Computed values

Task: estimate the r2SCAN+rVV10 result for a free-standing (001) slab of polar orthorhombic (Pca21) Hf$_{0.5}$Zr$_{0.5}$O$_{2}$ with 6 cation layers (polar axis c, Hf and Zr in alternate planes, with 2 × (F⁻ added on the positive face and O replaced by F on the negative face) per 26 Å² cell, faces named by its polarization as cut) (remark: not checked against measurements; the film left that phase as it relaxed, and what it became depends on the search).
Answer: surface excess stress per side of the slab, parallel to the 5.04 Å cell axis (negative if compressive) -0.52 N/m, excess in-plane normal force per unit width per face perpendicular to the 5.04 Å cell edge (positive in tension) 0.96 N/m and absolute in-plane excess shear stress per surface parallel to the 5.04 Å cell edge 0.99 N/m